We ran DFT-HSE06 on the (010) surface of BaCu2Al (Pmmn) (6.9 Å film) and found that its theoretical E_gap is 0.00 eV.

We ran DFT-PBEsol on a (111)-oriented film of SrTl₃ (around 8 Å in thickness) and found that its theoretical E_gap is 0.00 eV.

We ran DFT-HSE06 on triclinic Sc₄Ta₂BC₃ (P1) and found that its theoretical E_gap is 0.00 eV.

When the (010) facet of monoclinic MgAg₅Ga₆ (C2/m) (4.4-Å-thick slab) is calculated with DFT (LDA), the theoretical E_gap is 0.00 eV.

We ran HSE12 on a (100) film of CaRuP (about 12 Å thick (on the ordered crystal's own axes), with Sr for the outermost Ca) and found that its theoretical E_gap is 0.00 eV.

We ran DFT-HSE06 on a (001)-oriented film of WPd₄ (around 8 Å in thickness) and found that its theoretical E_gap is 0.00 eV.

When monoclinic La₂YIn₃SeS₅ (Cm) is calculated with DFT-HSE06, the theoretical E_gap is 1.97 eV.

When the (101̄1) facet of rhombohedral Cr₈Ru₅ (R3̄m) (7.9-Å-thick slab) is calculated with DFT-r2SCAN, the theoretical E_gap is 0.00 eV.

We ran DFT-r2SCAN on the (110) facet of tetragonal RhPt₂Ni₂Al₅ (P4/mmm) (8.3-Å-thick slab) and found that its theoretical E_gap is 0.00 eV.

When monoclinic Cs₂CaZn₂SeS₃ (Cm) is calculated with vdW-DF-C09, the theoretical E_gap is 2.62 eV.

When monoclinic AlIn₃Br₁₂ (C2) is calculated with HSE06+D3, the theoretical E_gap is 3.92 eV.

When rhombohedral KClF₆ (R3̄) is calculated with DD-RSH-CAM, the theoretical E_gap is 6.80 eV.